{"formula": "Li2NpN2", "sg": "P-3m1", "xc": "DFT-r2SCAN", "average volume of lithium atoms by Bader partitioning [Å3]": 3.2, "average volume of neptunium atoms by Bader partitioning [Å3]": 17.1, "average volume of nitrogen atoms by Bader partitioning [Å3]": 17.5}
{"formula": "Ba6As2PN", "sg": "P21/c", "xc": "r2SCAN+rVV10", "average volume of barium atoms by Bader partitioning [Å3]": 31.3, "average volume of arsenic atoms by Bader partitioning [Å3]": 49.7, "average volume of phosphorus atoms by Bader partitioning [Å3]": 40.6, "average volume of nitrogen atoms by Bader partitioning [Å3]": 21.5}
{"formula": "ordered Rb2Te0.5Se0.5", "sg": "P4/mmm", "xc": "r2SCAN+rVV10", "average volume of rubidium atoms by Bader partitioning [Å3]": 32.5, "average volume of tellurium atoms by Bader partitioning [Å3]": 67.6, "average volume of selenium atoms by Bader partitioning [Å3]": 55.6}
{"formula": "Sc3Au2In2", "sg": "Cmmm", "xc": "DFT-r2SCAN", "average volume of scandium atoms by Bader partitioning [Å3]": 12.7, "average volume of gold atoms by Bader partitioning [Å3]": 24.5, "average volume of indium atoms by Bader partitioning [Å3]": 29.8}
{"formula": "ErS2", "sg": "P21/c", "xc": "DFT-r2SCAN", "average volume of erbium atoms by Bader partitioning [Å3]": 14.2, "average volume of sulfur atoms by Bader partitioning [Å3]": 22.2}
{"formula": "Sc4AgAl3", "sg": "P4/mmm", "xc": "DFT-r2SCAN", "average volume of scandium atoms by Bader partitioning [Å3]": 12.5, "average volume of silver atoms by Bader partitioning [Å3]": 27.1, "average volume of aluminum atoms by Bader partitioning [Å3]": 26.2}
{"formula": "Fe3(P2O7)2", "sg": "P1", "xc": "r2SCAN+U", "average volume of iron atoms by Bader partitioning [Å3]": 9.3, "average volume of phosphorus atoms by Bader partitioning [Å3]": 2.8, "average volume of oxygen atoms by Bader partitioning [Å3]": 15.7}
{"formula": "Y2PtAgAl4", "sg": "Amm2", "xc": "DFT-r2SCAN", "average volume of yttrium atoms by Bader partitioning [Å3]": 15.9, "average volume of platinum atoms by Bader partitioning [Å3]": 35.6, "average volume of silver atoms by Bader partitioning [Å3]": 29.1, "average volume of aluminum atoms by Bader partitioning [Å3]": 14.2}
{"formula": "YSiF7", "sg": "P21", "xc": "DFT-r2SCAN", "average volume of yttrium atoms by Bader partitioning [Å3]": 11.8, "average volume of silicon atoms by Bader partitioning [Å3]": 2.3, "average volume of fluorine atoms by Bader partitioning [Å3]": 13.5}
{"formula": "ZrRhPdAu", "sg": "Pmmm", "xc": "DFT-r2SCAN", "average volume of zirconium atoms by Bader partitioning [Å3]": 12.3, "average volume of rhodium atoms by Bader partitioning [Å3]": 17.2, "average volume of palladium atoms by Bader partitioning [Å3]": 16.6, "average volume of gold atoms by Bader partitioning [Å3]": 19.0}
{"formula": "Rb2GdF5", "sg": "Pnma", "xc": "DFT-r2SCAN", "average volume of rubidium atoms by Bader partitioning [Å3]": 24.5, "average volume of gadolinium atoms by Bader partitioning [Å3]": 14.4, "average volume of fluorine atoms by Bader partitioning [Å3]": 16.3}
{"formula": "C22H18N4O6", "sg": "P-1", "xc": "r2SCAN+rVV10", "average volume of carbon atoms by Bader partitioning [Å3]": 9.5, "average volume of hydrogen atoms by Bader partitioning [Å3]": 5.0, "average volume of oxygen atoms by Bader partitioning [Å3]": 16.6, "average volume of nitrogen atoms by Bader partitioning [Å3]": 14.2}
{"formula": "Mo2Ni6P3", "sg": "Pmmn", "xc": "DFT-r2SCAN", "average volume of molybdenum atoms by Bader partitioning [Å3]": 13.2, "average volume of nickel atoms by Bader partitioning [Å3]": 10.3, "average volume of phosphorus atoms by Bader partitioning [Å3]": 12.8}
{"formula": "NaMnBr3", "sg": "R-3", "xc": "r2SCAN+U+rVV10", "average volume of sodium atoms by Bader partitioning [Å3]": 9.5, "average volume of manganese atoms by Bader partitioning [Å3]": 12.3, "average volume of bromine atoms by Bader partitioning [Å3]": 37.7}
{"formula": "ScFeCo2", "sg": "R-3m", "xc": "DFT-r2SCAN", "average volume of scandium atoms by Bader partitioning [Å3]": 10.9, "average volume of iron atoms by Bader partitioning [Å3]": 13.7, "average volume of cobalt atoms by Bader partitioning [Å3]": 14.9}
{"formula": "Y3NiRh2In3", "sg": "P-62m", "xc": "DFT-r2SCAN", "average volume of yttrium atoms by Bader partitioning [Å3]": 15.5, "average volume of nickel atoms by Bader partitioning [Å3]": 17.7, "average volume of rhodium atoms by Bader partitioning [Å3]": 26.3, "average volume of indium atoms by Bader partitioning [Å3]": 22.9}
{"formula": "BaSnBi", "sg": "Cmcm", "xc": "r2SCAN+rVV10", "average volume of barium atoms by Bader partitioning [Å3]": 29.6, "average volume of tin atoms by Bader partitioning [Å3]": 34.5, "average volume of bismuth atoms by Bader partitioning [Å3]": 41.7}
{"formula": "BaGeN2", "sg": "I-42d", "xc": "DFT-r2SCAN", "average volume of barium atoms by Bader partitioning [Å3]": 22.7, "average volume of germanium atoms by Bader partitioning [Å3]": 9.4, "average volume of nitrogen atoms by Bader partitioning [Å3]": 15.5}
{"formula": "HgCd2O3", "sg": "R-3m", "xc": "DFT-r2SCAN", "average volume of mercury atoms by Bader partitioning [Å3]": 23.0, "average volume of cadmium atoms by Bader partitioning [Å3]": 14.2, "average volume of oxygen atoms by Bader partitioning [Å3]": 13.1}
{"formula": "CsKSiSe3", "sg": "C2/m", "xc": "r2SCAN+rVV10", "average volume of cesium atoms by Bader partitioning [Å3]": 39.0, "average volume of potassium atoms by Bader partitioning [Å3]": 22.9, "average volume of silicon atoms by Bader partitioning [Å3]": 8.7, "average volume of selenium atoms by Bader partitioning [Å3]": 42.5}
{"formula": "CaYCuTe2S", "sg": "Cmcm", "xc": "DFT-r2SCAN", "average volume of calcium atoms by Bader partitioning [Å3]": 14.9, "average volume of yttrium atoms by Bader partitioning [Å3]": 15.2, "average volume of copper atoms by Bader partitioning [Å3]": 14.9, "average volume of tellurium atoms by Bader partitioning [Å3]": 39.6, "average volume of sulfur atoms by Bader partitioning [Å3]": 27.2}
{"formula": "β-diniobium carbide", "xc": "DFT-r2SCAN", "average volume of niobium atoms by Bader partitioning [Å3]": 15.3, "average volume of carbon atoms by Bader partitioning [Å3]": 11.6}
{"formula": "Ti3Se", "sg": "I-4", "xc": "DFT-r2SCAN", "average volume of titanium atoms by Bader partitioning [Å3]": 14.2, "average volume of selenium atoms by Bader partitioning [Å3]": 22.4}
{"formula": "Rh3Pt2Ga3", "sg": "Immm", "xc": "DFT-r2SCAN", "average volume of rhodium atoms by Bader partitioning [Å3]": 16.1, "average volume of platinum atoms by Bader partitioning [Å3]": 16.8, "average volume of gallium atoms by Bader partitioning [Å3]": 10.5}
{"formula": "C6H10O6", "sg": "C2", "xc": "r2SCAN+rVV10", "average volume of carbon atoms by Bader partitioning [Å3]": 6.6, "average volume of hydrogen atoms by Bader partitioning [Å3]": 5.5, "average volume of oxygen atoms by Bader partitioning [Å3]": 15.6}
{"formula": "Cu6TaVS8", "sg": "P-4m2", "xc": "DFT-r2SCAN", "average volume of copper atoms by Bader partitioning [Å3]": 13.8, "average volume of tantalum atoms by Bader partitioning [Å3]": 12.9, "average volume of vanadium atoms by Bader partitioning [Å3]": 9.1, "average volume of sulfur atoms by Bader partitioning [Å3]": 27.0}
{"formula": "SrZrGe2O7", "sg": "C2", "xc": "DFT-r2SCAN", "average volume of strontium atoms by Bader partitioning [Å3]": 16.9, "average volume of zirconium atoms by Bader partitioning [Å3]": 10.4, "average volume of germanium atoms by Bader partitioning [Å3]": 7.9, "average volume of oxygen atoms by Bader partitioning [Å3]": 15.8}
{"formula": "K3As2Br6Cl3", "sg": "P-3m1", "xc": "r2SCAN+rVV10", "average volume of potassium atoms by Bader partitioning [Å3]": 23.7, "average volume of arsenic atoms by Bader partitioning [Å3]": 15.0, "average volume of bromine atoms by Bader partitioning [Å3]": 37.5, "average volume of chlorine atoms by Bader partitioning [Å3]": 30.8}
{"formula": "Ba2Cu2SeSF2", "sg": "P4mm", "xc": "DFT-r2SCAN", "average volume of barium atoms by Bader partitioning [Å3]": 23.9, "average volume of copper atoms by Bader partitioning [Å3]": 13.7, "average volume of selenium atoms by Bader partitioning [Å3]": 28.4, "average volume of sulfur atoms by Bader partitioning [Å3]": 25.2, "average volume of fluorine atoms by Bader partitioning [Å3]": 14.6}
{"formula": "MgCo2(PO4)2F2", "sg": "P-1", "xc": "r2SCAN+U", "average volume of magnesium atoms by Bader partitioning [Å3]": 4.6, "average volume of cobalt atoms by Bader partitioning [Å3]": 7.6, "average volume of phosphorus atoms by Bader partitioning [Å3]": 2.8, "average volume of oxygen atoms by Bader partitioning [Å3]": 15.0, "average volume of fluorine atoms by Bader partitioning [Å3]": 13.1}
{"formula": "HfTiB4", "sg": "P6/mmm", "xc": "DFT-r2SCAN", "average volume of hafnium atoms by Bader partitioning [Å3]": 11.4, "average volume of titanium atoms by Bader partitioning [Å3]": 8.4, "average volume of boron atoms by Bader partitioning [Å3]": 8.9}
{"formula": "MgIrBr6", "sg": "C2/m", "xc": "r2SCAN+rVV10", "average volume of magnesium atoms by Bader partitioning [Å3]": 5.8, "average volume of iridium atoms by Bader partitioning [Å3]": 15.8, "average volume of bromine atoms by Bader partitioning [Å3]": 34.1}